{"compound": "AlBe9C5", "space_group": "R-3m", "method": "r²SCAN", "net magnetic moment μ [μ_B/atom]": 0.00}
{"compound": "Ti4SiC5", "space_group": "I4/m", "method": "PBE", "calculated density [g/cm3]": 4.71, "energy above the lowest-energy combination of other phases [meV/atom]": 286, "E_coh [eV atom⁻¹]": 6.92, "Fermi-level density of states [per eV per atom]": 0.16}
{"compound": "Li6NI2Cl", "space_group": "Fm-3m", "method": "r²SCAN", "computed bandgap energy [eV]": 3.13}
{"compound": "PtLi2H4", "space_group": "P4/mmm", "method": "r²SCAN", "computed bandgap energy [eV]": 0.00}
{"compound": "TiMn3O6", "space_group": "R3", "method": "r²SCAN+rVV10", "ΔEf [eV atom⁻¹]": -2.49}
{"compound": "Lu2BaO4", "space_group": "Cmcm", "method": "r²SCAN", "calculated density [g/cm3]": 8.65, "energy above the lowest-energy combination of other phases [meV/atom]": 45, "E_coh [eV atom⁻¹]": 6.64}
{"compound": "CdHg4O5", "space_group": "C2", "method": "HSE06+D3", "computed direct band gap [eV]": 2.42, "calculated density [g/cm3]": 10.67, "energy above the lowest-energy combination of other phases [meV/atom]": 12}
{"compound": "Mn2ZnY2N4", "space_group": "P3m1", "method": "HSE06", "computed direct band gap [eV]": 1.31}
{"compound": "MgLiGeSe3", "space_group": "P-31m", "method": "HSEsol", "net magnetic moment μ [μ_B/atom]": 0.00}
{"compound": "Mg2BaTe3", "space_group": "Cmcm", "method": "HSE06", "computed bandgap energy [eV]": 2.12}
{"compound": "Li2Mn2Tl13O3", "space_group": "C2/m", "method": "r²SCAN", "net magnetic moment μ [μ_B/atom]": 0.00}
{"compound": "CrKOF4", "space_group": "I4", "method": "r²SCAN+U", "maximum local magnetic moment [μB]": 0.81, "net magnetization [T]": 0.08, "energy gain of the FM state over the most stable alternative spin configuration [meV per magnetic atom]": 0.0}
{"compound": "BeBiO2Cl", "space_group": "C2221", "method": "r²SCAN+rVV10", "computed bandgap energy [eV]": 3.05}
{"compound": "AlNi2NaO6", "space_group": "C2/c", "method": "r²SCAN+rVV10", "computed bandgap energy [eV]": 1.87}
{"compound": "WZnRa2O6", "space_group": "Fm-3m", "method": "r²SCAN", "net magnetic moment μ [μ_B/atom]": 0.00}
{"compound": "CrRaSe3", "space_group": "Pnma", "method": "PBEsol", "atomic volume [A^3/atom]": 24.4}
{"compound": "boroethane", "space_group": "P21/c", "method": "HSE06", "computed direct band gap [eV]": 6.96}
{"compound": "CrSeCl", "space_group": "P3m1", "method": "r²SCAN+rVV10", "calculated density [g/cm3]": 4.30, "energy above the lowest-energy combination of other phases [meV/atom]": -12, "E_coh [eV atom⁻¹]": 3.77}
{"compound": "Co4Tl2O7", "space_group": "Imm2", "method": "r²SCAN+U", "maximum local magnetic moment [μB]": 2.74, "net magnetization [T]": 0.13, "energy gain of the FM state over the most stable alternative spin configuration [meV per magnetic atom]": -117}
{"compound": "RbSnF3", "space_group": "R3m", "method": "r²SCAN", "ΔEf [eV atom⁻¹]": -2.62}
{"compound": "FeP2O6", "space_group": "I4122", "method": "r²SCAN+U", "net magnetic moment μ [μ_B/atom]": 0.00}
{"compound": "Tl3SbTeSe2", "space_group": "Cm", "method": "evGW0 from r²SCAN", "lowest direct quasiparticle bandgap at the evGW₀ level [eV]": 1.66}
{"compound": "Ag2K2F5", "space_group": "P21/m", "method": "r²SCAN", "calculated density [g/cm3]": 4.11, "E_coh [eV atom⁻¹]": 3.33, "Fermi-level density of states [per eV per atom]": 0.16}
{"compound": "NiCoSi", "space_group": "P-62m", "method": "PBE", "net magnetic moment μ [μ_B/atom]": 0.20}
{"compound": "AlNaS2", "space_group": "I-42d", "method": "HISS", "computed electronic band gap at the HISS level [eV]": 5.37, "computed smallest vertical gap relative to the band gap Eg, both from HISS [eV]": 0.00}
{"compound": "NaK4As2", "space_group": "R-3m", "method": "r²SCAN+rVV10", "calculated density [g/cm3]": 2.42, "energy above the lowest-energy combination of other phases [meV/atom]": 16, "E_coh [eV atom⁻¹]": 2.07}
{"compound": "palmierite-type Nb2Ba3O8", "method": "r²SCAN", "bulk modulus B [GPa]": 74}
{"compound": "PbSn3O8", "space_group": "P21/c", "method": "r²SCAN+rVV10", "atomic volume [A^3/atom]": 12.4}
{"compound": "Cs3GeF7", "space_group": "P4/mbm", "method": "r²SCAN", "ΔEf [eV atom⁻¹]": -2.99}
{"compound": "PdRb3H3", "space_group": "P4/mbm", "method": "HSE06", "computed direct band gap [eV]": 2.51, "calculated density [g/cm3]": 3.52, "energy above the lowest-energy combination of other phases [meV/atom]": 22}
{"compound": "SnAlBa", "space_group": "P-6m2", "method": "r²SCAN+rVV10", "calculated density [g/cm3]": 4.88, "energy above the lowest-energy combination of other phases [meV/atom]": 17, "E_coh [eV atom⁻¹]": 3.72, "Fermi-level density of states [per eV per atom]": 0.44}
{"compound": "FeNa5O3", "space_group": "Cmc21", "system": "element: Fe", "method": "PBEsol+U+V", "average linear-response Hubbard U [eV]": 7.95, "linear-response inter-site V averaged over the ligands [eV]": 0.83, "d-orbital contribution to the valence band maximum from PBEsol+U+V [%]": 27}